DFT results

- C11H12F3NO2 (P21): r2SCAN+rVV10 electron effective mass 6.10 m_e
- C<sub>7</sub>H<sub>4</sub>N<sub>2</sub>O<sub>2</sub>Se (P2<sub>1</sub>, monoclinic): r2SCAN+rVV10 electron effective mass 16.00 m_e
- C9H10BrIO (P-1): r2SCAN+rVV10 electron effective mass 14.00 m_e
- F<sub>3</sub>OSb (Immm, orthorhombic): r2SCAN+rVV10 electron effective mass 0.54 m_e